DFT results

Within r2SCAN+D3(BJ), As<sub>4</sub>Se<sub>4</sub>Br<sub>3</sub>Cl in Cm, monoclinic is found to have a formation energy of -0.39 eV/atom.
Ca<sub>2</sub>VO<sub>3</sub> in Immm, orthorhombic was studied in DFT-PBEsol, where its formation energy equals -2.55 eV/atom.
Rb<sub>2</sub>TaNbS<sub>6</sub> in Imm2, orthorhombic was studied in WC (remark: doubtful: it includes the strain energy of another functional's geometry), where its formation energy equals -1.03 eV/atom.
VRh in Pm-3m, cubic was studied in DFT-PBEsol, where its formation energy equals -0.16 eV/atom.
ZrAu<sub>2</sub> in I4/mmm, tetragonal was studied in DFT-r2SCAN, where its formation energy equals -0.64 eV/atom.
Within DFT-r2SCAN, ZrPdGe in P-62m, hexagonal is found to have a formation energy of -0.92 eV/atom.
CaAuAs in P6<sub>3</sub>mc, hexagonal was studied in BEEF-vdW, where its formation energy equals -0.84 eV/atom.
Y<sub>2</sub>Ge<sub>2</sub>O<sub>7</sub> (yttrium pyrogermanate) in P2<sub>1</sub>/m, monoclinic was studied in r2SCAN+D3(BJ)-ATM, where its formation energy equals -2.85 eV/atom.
K2SnSeTe in P21/m was studied in BEEF-vdW, where its formation energy equals -0.87 eV/atom.
Within SevenNet-0 (machine-learned potential), MgSnF<sub>6</sub> (magnesium hexafluorostannate) in C2/m, monoclinic is found to have a formation energy of -2.87 eV/atom.
Zr<sub>2</sub>Co<sub>2</sub>NiPd in C2/m, monoclinic was studied in DFT (LDA) (remark: doubtful: it includes the strain energy of another functional's geometry), where its formation energy equals -0.42 eV/atom.
InGaAl2SbAs3 in Cm was studied in mBEEF, where its formation energy equals -0.41 eV/atom.
Within DFT (LDA), ZnIn<sub>2</sub>SnAs<sub>4</sub> in I-42m, tetragonal is found to have a formation energy of -0.18 eV/atom.
Within AM05, Ba<sub>3</sub>La<sub>4</sub>O<sub>9</sub> in R-3, rhombohedral (remark: doubtful: it includes the strain energy of another functional's geometry) is found to have a formation energy of -3.11 eV/atom.
Within DFT-r2SCAN, Ba<sub>4</sub>FeCuO<sub>6</sub> in C2/m, monoclinic is found to have a formation energy of -2.35 eV/atom.
CsRbAu<sub>2</sub>F<sub>8</sub> in Imm2, orthorhombic was studied in DFT-r2SCAN, where its formation energy equals -1.96 eV/atom.
Within r2SCAN+rVV10, Zr6Sn2O in P-3m1 (remark: doubtful: it includes the strain energy of another functional's geometry) is found to have a formation energy of -1.03 eV/atom.
Be<sub>4</sub>Se<sub>3</sub>S in Amm2, orthorhombic was studied in PET-OMAD-S (machine-learned potential), where its formation energy equals -0.82 eV/atom.
YHfNb<sub>2</sub>Ge<sub>2</sub> in P4mm, tetragonal was studied in SCAN, where its formation energy equals -0.66 eV/atom.
Within PET-OMat-S (machine-learned potential), ScAgSn in Amm2, orthorhombic is found to have a formation energy of -0.43 eV/atom.
In<sub>2</sub>B<sub>2</sub>As<sub>3</sub>Sb in Cm, monoclinic was studied in PET-OMAD-S (machine-learned potential), where its formation energy equals 0.18 eV/atom.
HfZnNiAl in F-43m, cubic was studied in RPA@r2SCAN, where its formation energy equals -0.37 eV/atom.
Within DFT (LDA), SnPbSeTe in Pmm2, orthorhombic (remark: doubtful: it includes the strain energy of another functional's geometry) is found to have a formation energy of -0.35 eV/atom.
CGe<sub>2</sub>Pb<sub>4</sub>Si in I-42m, tetragonal was studied in DFT-r2SCAN, where its formation energy equals 0.62 eV/atom.